Computed values

r2SCAN+rVV10 run on clean InP(110), reaction Sb(CH3)3(g) → Sb(CH3)2* + CH3* (dissociative adsorption; Sb(CH3)2 goes to the P atom and CH3 to the In atom) at two bonded surface atoms (bare In and bare P), 1.47 nm² cell (remark: not checked against measurements) finished: adsorption energy before reaction (negative if bound) = -1.11 eV, reaction energy (from the separated reactants to the product) = -1.24 eV
rev-vdW-DF2//r2SCAN+rVV10 run on Ge(100)-(2×1), with one Br on each dimer atom, etch step (*Ge)GeBr3 + HBr(g) → *GeH + GeBr4(g) (HBr breaking the last Ge-Ge back bond; once the site has reacted with 2 HBr), 1.28 nm² cell (remark: not checked against measurements; includes the strain of a crowded layer) finished: adsorption energy before reaction (negative if bound) = -0.19 eV